Computed values

Within PBE0-D3(BJ)//ωB97X-D3(BJ), the dissociative (e,2e) reaction of gas-phase TiCl3(NSi2H6) leading to neutral TiCl3 and structurally rearranged NSi2H6⁺ (remark: not checked against measurements) is found to have a thermochemical threshold energy at 0 K of 9.52 eV.